DFT results

An O atom (neighbours Ga at 1.81 Å (which has 4 O), Zn at 1.95 Å (5 O), In at 2.14 Å (5 O)) in amorphous InGaZnO$_{4}$ quenched at 270 K/ps (pristine, quenched model 6, 1 eV broadening, energies calibrated against the measured ZnO peak) was studied in r2SCAN with a full core hole (remark: such values missed their lab check; a learned potential made the glass), where its onset of the O K-edge absorption (where the cross-section reaches 0.25 Mb) equals 531.80 eV, its centroid of the O K-edge absorption (over 528 to 548 eV) equals 538.65 eV, its peak energy of the O K-edge absorption (1st of 2 peaks) equals 533.7 eV and its peak energy of the O K-edge absorption (2nd of 2 peaks) equals 538.6 eV.

Within LAK with a full core hole on r2SCAN geometries, an O atom (neighbours Ga at 1.97 Å (which has 5 O), In at 2.13 Å (7 O), In at 2.17 Å (5 O), Zn at 2.40 Å (5 O)) in amorphous In-Ga-Zn oxide (In:Ga:Zn = 2:1:2) (defect-free, quenched sample 5, 1 eV broadening, energy scale calibrated to ZnO's measured peak) (remark: such values missed their lab check; a learned potential made the glass) is found to have an onset of the O K-edge absorption (where the cross-section reaches 0.25 Mb) of 531.48 eV, a centroid of the O K-edge absorption (over 528 to 548 eV) of 538.42 eV, a peak energy of the O K-edge absorption (1st of 2 peaks) of 533.0 eV and a peak energy of the O K-edge absorption (2nd of 2 peaks) of 539.5 eV.